Crystal; Space group; System; Method; Result; lab value
normal spinel Mg2SnO4; -; -; PBEsol; "density 4.865 g/cm³; mean distance to the nearest neighbour 2.006 Å; lattice constant a 8.580 Å; mean distance from the Sn site to its 4 nearest neighbours 1.976 Å"; density = 4.864 g/cm³ (spinel, X-ray density), a = 8.58 Å (spinel)
Mg2PbZnS4; Pm, monoclinic; -; LDA; mean electron mass 0.50 m_e; -
Ba3ScO; Pm-3m; -; MACE-MPA-0 (machine-learned potential); "longitudinal speed of sound in a polycrystal 3.030 km/s; transverse speed of sound in a polycrystal 1.714 km/s; elastic Debye temperature 172.9 K"; -
Ti2TaFe; P4/mmm, tetragonal; -; PBEsol+DMFT; computed band gap 0.00 eV; -
YHfFe2CGe2; Cm; at 7.5 GPa; PBEsol; volume 13.9 Å³/atom; -
Ag2CdBr2I2; P1, triclinic; -; GFN1-xTB (tight binding); mean electron mass 0.53 m_e; -
Ta2ZrTiSi4; Pm, monoclinic; -; r2SCAN; mean distance from the Ta site to its 7 nearest neighbours 2.669 Å; -
In4Se3; Pnnm, orthorhombic; [010]–[001] shear strain: +5.4%; PBEsol; computed smallest direct gap 0.233 eV; unstrained In4Se3 (Pnnm): band gap = 0.65 eV